Within HSE06, the Mg5In(10-10) surface in R32 (4.7 Å film) is found to have a calculated band gap of 0.00 eV.

Ti3Cu2Al4 in C2/m was studied in HISS, where its calculated band gap equals 0.00 eV.

Within PBEsol+DMFT, Ti6Ga2C in Fm-3m is found to have a calculated band gap of 0.00 eV.

Within PBEsol+DMFT, VTe4 in P4/nbm is found to have a calculated band gap of 0.00 eV.

Within HSE06, the (001) surface of Hf3Cr2N5 in I4/mmm (10.9 Å film) is found to have a calculated band gap of 0.00 eV.

A (001) film of CaRhSn2 (about 15 Å thick) was studied in HSE06, where its calculated band gap equals 0.00 eV.

Ir8Pt in I4/mmm was studied in MS-B86bl, where its calculated band gap equals 0.00 eV.

the NaAlSe2(100) surface in I4/mcm (3.8 Å film) was studied in GW (G0W0@r2SCAN), where its calculated band gap equals 5.44 eV.